Calculated properties

Formula; Space group; Case; Functional; Atomic volume [Å³/atom]
Ba₂O₆SnTi; P4/mmm; uniaxial [100] strain of +0.75%; rigid-ion Morse (force field); 13